Formula  Symmetry  System  Method  Result
SrNi2As2  I4/mmm  -1.5% biaxial strain in the (100) plane  MACE-MPA-0 (machine-learned potential)  softest optical mode frequency at q = 0 (negative if unstable) -37.65 cm^-1
ordered Ga0.2In0.8N  Imm2  -  GGA-PBEsol  softest optical mode frequency at q = 0 (negative if unstable) 75.88 cm^-1
SeTeTi  C2/m  -  rVV10  softest optical mode frequency at q = 0 (negative if unstable) 75.65 cm^-1
antiperovskite AuCa3N  -  -  GGA-PBEsol  softest optical mode frequency at q = 0 (negative if unstable) 71.63 cm^-1
CaClI  C2/m  uniaxially strained by -1.5% along [001]  PBEsol+D3  softest optical mode frequency at q = 0 (negative if unstable) 39.96 cm^-1
SnSTe  P63mc  +1% uniaxial strain along [1-100]  rVV10  softest optical mode frequency at q = 0 (negative if unstable) 24.62 cm^-1
F4N2Nb  P-1  -  rVV10  softest optical mode frequency at q = 0 (negative if unstable) 26.46 cm^-1
MoNb2Ta  C2/m  -  GGA-PBEsol  softest optical mode frequency at q = 0 (negative if unstable) 135.8 cm^-1; electron-phonon coupling constant λ 0.744; electron mean free path (EMFP) at room temperature 5.249 nm
AsLa6P3Se2  C2  (100) in-plane biaxial strain of +1.6%  PET-OMat-S (machine-learned potential)  softest optical mode frequency at q = 0 (negative if unstable) 84.44 cm^-1
WTi3SSe7  P3m1  -  rVV10  softest optical mode frequency at q = 0 (negative if unstable) 12.63 cm^-1
CaCdSeTe2Zn  C2  -  GGA-PBEsol  softest optical mode frequency at q = 0 (negative if unstable) 21.96 cm^-1
AsBrO  P4/nmm  -  SevenNet-0+D3(BJ) (machine-learned potential)  softest optical mode frequency at q = 0 (negative if unstable) -41.11 cm^-1
As3Ga2In2P  R3m  under 4 GPa pressure  r²SCAN  softest optical mode frequency at q = 0 (negative if unstable) 37.80 cm^-1
ZnZrO3 (zinc zirconate)  R-3  -  GGA-PBEsol  softest optical mode frequency at q = 0 (negative if unstable) 124.0 cm^-1; mean κ_lat (T = 300 K) 4.221 W/(m·K); lattice thermal conductivity perpendicular to the c axis at room temperature 4.415 W/(m·K); c-axis component of the lattice thermal conductivity tensor at room temperature 3.833 W/(m·K); directionally averaged lattice thermal conductivity at room temperature without isotope scattering 4.244 W/(m·K)
Pd3Pt6ScY2  C2/m  (010) in-plane biaxial strain of +1.5%  r²SCAN  softest optical mode frequency at q = 0 (negative if unstable) 63.12 cm^-1
ordered GeS0.5Te0.5  R3m  under 4 GPa pressure  rVV10  softest optical mode frequency at q = 0 (negative if unstable) 61.69 cm^-1
GeIn2MgN4  I-42m  -  GGA-PBEsol  softest optical mode frequency at q = 0 (negative if unstable) 138.2 cm^-1
Se2Te  C2/m  uniaxially strained by +2% along [001]  optB88-vdW  softest optical mode frequency at q = 0 (negative if unstable) -68.63 cm^-1
InIrRhTi  F-43m  -  GGA-PBEsol  softest optical mode frequency at q = 0 (negative if unstable) 121.2 cm^-1
HgO6Sn2Zn  R3  at the lattice parameters of ZnHgPb2O6  SevenNet-l3i5+D3(BJ) (machine-learned potential)  softest optical mode frequency at q = 0 (negative if unstable) 38.22 cm^-1
GaH4Rb  F-43m  -  r2SCAN+D3(BJ)-ATM  softest optical mode frequency at q = 0 (negative if unstable) 83.77 cm^-1; ε_∞ (isotropic average) 2.565; isotropically averaged refractive index n(λ → ∞) 1.602; optical anisotropy Δn (n_e − n_o) 0.000
GeHf2N  P6_3/mmc  -  GGA-PBEsol  softest optical mode frequency at q = 0 (negative if unstable) 62.92 cm^-1
Ca2LaO6Ta  R-3  -  HSE  softest optical mode frequency at q = 0 (negative if unstable) 122.3 cm^-1
Ag4O3S3  P1  (100) in-plane biaxial strain of +2%  GGA-PBEsol  softest optical mode frequency at q = 0 (negative if unstable) 72.70 cm^-1
Ag2BaMgO8V2  P-3  -  GGA-PBEsol  softest optical mode frequency at q = 0 (negative if unstable) 31.82 cm^-1
BrHILa  R3m  -  SevenNet-l3i5+D3(BJ) (machine-learned potential)  softest optical mode frequency at q = 0 (negative if unstable) 68.58 cm^-1
ordered Si0.75Ge0.25O2  Pmmm  -  r²SCAN  softest optical mode frequency at q = 0 (negative if unstable) 203.2 cm^-1; mean κ_lat (T = 300 K) 49.96 W/(m·K); directionally averaged lattice thermal conductivity at room temperature without isotope scattering 51.78 W/(m·K)
Al3Ge2LiY3  P-62m  -  GGA-PBEsol  softest optical mode frequency at q = 0 (negative if unstable) 129.9 cm^-1; phonon contribution to the basal-plane electrical resistivity at room temperature 31.96 μΩ·cm; phonon resistivity ρ_ph parallel to c at room temperature 38.35 μΩ·cm; electron-phonon coupling constant λ 0.323; electron mean free path (EMFP) at room temperature 7.138 nm
Al4Pt  R-3m  at the lattice parameters of NiAl4  EAM (force field)  softest optical mode frequency at q = 0 (negative if unstable) 66.11 cm^-1
Co2GaGe  Fm-3m  (001) in-plane biaxial strain of +4.5%  HSE  softest optical mode frequency at q = 0 (negative if unstable) 157.0 cm^-1
FeNb5  P4/mmm  (001) in-plane biaxial strain of +1.6%  MACE-MPA-0 (machine-learned potential)  softest optical mode frequency at q = 0 (negative if unstable) 61.10 cm^-1
MgLa4Zn  P4/mmm  -  GGA-PBEsol  softest optical mode frequency at q = 0 (negative if unstable) 39.09 cm^-1